crystal	space group	functional	bulk modulus [GPa]	experimental value
Tl3Cl2I	P-6m2, hexagonal	MACE-MPA-0 (machine-learned potential)	18	-
simple cubic arsenic	-	PBEsol	89	As (R-3m): bulk modulus = 59 GPa